{"formula": "Gd3CuO6 (gadolinium copper oxide)", "sg": "R-3, rhombohedral", "case": "temperature: 300", "xc": "r2SCAN+U", "r2SCAN+U BTE 4ph share of heat-carrying phonon scattering at T = 300 K [%]": 3.0, "Λ50 (r2SCAN+U phonon BTE, 300 K) [nm]": 82.9}
{"formula": "LaPtAg intermetallic", "sg": "Cmcm, orthorhombic", "xc": "PBEsol", "ρ_calc [g/cm^3]": 10.87, "energy above the lowest-energy combination of other phases [meV/atom]": 51, "DOS at EF [per eV per atom]": 0.58}
{"formula": "CoSn2", "sg": "I4/mcm", "xc": "r2SCAN, from the optical spectrum", "free-carrier plasma frequency ωp [eV]": 3.73}
{"formula": "AgCuGa2Se4", "sg": "I-4", "xc": "r²SCAN", "highest principal lattice thermal conductivity (LTC) at 300 K from an r2SCAN phonon BTE calculation [W m⁻¹ K⁻¹]": 2.20}
{"formula": "Na2Zn3Al intermetallic", "sg": "R-3m, rhombohedral", "xc": "r²SCAN", "G [GPa]": 28, "Young's modulus (Y) [GPa]": 69}
{"formula": "Zr2Pd2Au intermetallic", "sg": "Cmcm, orthorhombic", "xc": "r²SCAN", "bulk modulus K [GPa]": 150}
{"formula": "ZnTi3N2 (zinc titanium nitride)", "sg": "P63/mmc, hexagonal", "xc": "Meep, on r2SCAN", "extinction ratio of the wire grid at 365 nm [dB]": 20.4, "wire-grid polarizer transmittance at 365 nm [%]": 64}
{"formula": "LiTm2Rh3", "sg": "P-3m1", "xc": "r²SCAN", "hyperbolic window width ΔE [eV]": 0.00, "C*ab": 11, "CIE L*": 80.6, "red–green coordinate a*": -1, "b* color value (+ yellow, − blue)": 11, "smallest eigenvalue of the plasma frequency tensor [eV]": 4.02}
{"formula": "LiBa2Ag3Bi4", "sg": "P-4m2", "case": "gap: HSE06, wavelength: 365, period: 100, width: 30, height: 150", "xc": "Meep, on PBEsol", "extinction ratio of the wire grid at 365 nm [dB]": 28.0, "wire-grid polarizer transmittance at 365 nm [%]": 66}
{"formula": "Na2HgPb intermetallic", "sg": "Cmcm, orthorhombic", "xc": "r²SCAN", "ratio of the second-largest to the largest principal plasma energy": 0.98, "solar absorptance of a flat surface [%]": 39, "light transmittance τv of a layer of thickness 10 nm under daylight illumination [%]": 28, "Q_LSP (−ε′/ε″) at 633 nm": 0.51, "spectral reflectance at 633 nm [%]": 66, "difference in reflectivity between polarization directions at a wavelength of 633 nm [points]": 23}
{"formula": "zincblende magnesium selenide", "xc": "r²SCAN", "hole effective mass in the heaviest direction [m0]": 1.31, "VB1–VB2 splitting at the VBM [eV]": 0.00, "closest approach in energy of the top valence band to the next lower band around the VBM [eV]": 0.00, "abs(Ev↑ − Ev↓) [eV]": 0.00}
{"formula": "ordered Sr0.75Ca0.25O", "sg": "Cmmm, orthorhombic", "xc": "r2SCAN+rVV10", "ρ_calc [g/cm^3]": 4.71, "energy above the lowest-energy combination of other phases [meV/atom]": 27, "cohesive energy [eV atom⁻¹]": 5.51}